DFT results

According to r2SCAN+rVV10, La<sub>3</sub>NbS<sub>5</sub> (No. 123) has a formation energy per atom of -1.92 eV atom⁻¹.
According to r2SCAN, MgAlGeN<sub>3</sub> (No. 4) has a formation energy per atom of -1.00 eV atom⁻¹.
According to r2SCAN, BaInAlSi (No. 31) has a formation energy per atom of -0.43 eV atom⁻¹.
According to r2SCAN, K<sub>5</sub>BaNb<sub>6</sub>O<sub>18</sub> (No. 123) has a formation energy per atom of -2.85 eV atom⁻¹.